| formula | system | functional | remark | electron barrier [eV] | hole barrier [eV] |
|---|---|---|---|---|---|
| TaRh3/Ga2AsP(001) stack | - | r2SCAN with HSE06 band edges | this method failed its lab check | 0.86 | 0.95 |
| HfNi2Ga/BeTe(001) stack | - | r2SCAN with HSE06 band edges | this method failed its lab check | 1.84 | 0.57 |
| monolayer WSe2 on Sb(01-12) | - | r2SCAN+rVV10 with HSE06 band edges | this method failed a lab check: a barrier's change between two contacts, against spectra | 0.724 | 1.025 |
| ScPd/InAlAs2(110) stack | - | r2SCAN with HSE06 band edges | this method failed its lab check | 0.29 | 1.07 |
| zircon-type HfSiO4(100) covered by NaTl-type LiGa(110) | - | r2SCAN+rVV10 with HSE06 band edges | this method failed a lab check: a barrier's change between two metals on one substrate | 2.13 | 5.16 |
| tetragonal ZnSnAs2(110) covered by CsCl-type TbZn(110) | - | r2SCAN+rVV10 with HSE06 band edges | this method failed a lab check: a barrier's change between two metals on one substrate; 4f levels left out | 0.04 | 0.60 |
| Pt impurity at the Mo site of the MoSi2(110)/Si(001) heterointerface | 1.12×10¹⁴ per cm² | HSE06 | another sort of site lies lower; an idealized interface; the same calculation in r2SCAN failed its lab check | 0.75 | 0.40 |
| the interface of Ti(0001) on 4H-SiC(0001) | - | HSE06 | the cell has a built-in field; an idealized interface; the same calculation in r2SCAN failed its lab check on Si and Ge | 1.06 | 2.08 |